DFT results

At the r²SCAN+rVV10 with HSE06 band edges level, GaAs(110)/BP(110) shows a valence offset (film less substrate) of 0.0152 eV and a conduction offset (film less substrate) of -0.629 eV.
At the r²SCAN+rVV10 with HSE06 band edges level, C2/m SrBi2O4(100) on Pm-3m BaSnO3(100), fit 2 shows a valence offset (film less substrate) of 0.443 eV and a conduction offset (film less substrate) of 1.39 eV.
According to r²SCAN+rVV10 with HSE06 band edges, Ca2Ta2O7(110)/CuGaS2(110) has a valence offset (film less substrate) of -1.16 eV and a conduction offset (film less substrate) of 0.366 eV.
At the r²SCAN+rVV10 with HSE06 band edges level, Fm-3m CaO(100) on Fm-3m BaTe(100) shows a valence offset (film less substrate) of -1.88 eV and a conduction offset (film less substrate) of 1.39 eV.
According to r²SCAN+rVV10 with HSE06 band edges, F-43m CdSe(110) on Fd-3m ZnCr2O4(110) has a valence offset (film less substrate) of 0.916 eV and a conduction offset (film less substrate) of -1.95 eV.
At the r²SCAN+rVV10 with HSE06 band edges level, Sr2ZnN2(001)/SrH2(001), lattice match 2 shows a valence offset (film less substrate) of 1.96 eV and a conduction offset (film less substrate) of -0.632 eV.
At the r²SCAN+rVV10 with HSE06 band edges level, Mg2Sn(111)/GaAs(111)A, lattice match 3 shows a valence offset (film less substrate) of 0.674 eV and a conduction offset (film less substrate) of -0.591 eV.
At the r²SCAN+rVV10 with HSE06 band edges level, P42/mnm MgF2(110) on F-43m GaN(110) shows a valence offset (film less substrate) of -4.13 eV and a conduction offset (film less substrate) of 2.50 eV.
According to r²SCAN+rVV10 with HSE06 band edges, RbBr(100)/BaS3(001) has a valence offset (film less substrate) of -0.197 eV and a conduction offset (film less substrate) of 2.71 eV.
According to r²SCAN+rVV10 with HSE06 band edges, LaOBr(001)/YCuO2(11-20) has a valence offset (film less substrate) of -2.88 eV and a conduction offset (film less substrate) of -1.79 eV.
According to r²SCAN+rVV10 with HSE06 band edges, MgAs4(100)/Ge(110) has a valence offset (film less substrate) of -0.973 eV and a conduction offset (film less substrate) of -0.242 eV.
According to r²SCAN+rVV10 with HSE06 band edges, ZnP2(001)/AlN(10-10) has a valence offset (film less substrate) of 1.72 eV and a conduction offset (film less substrate) of -1.80 eV.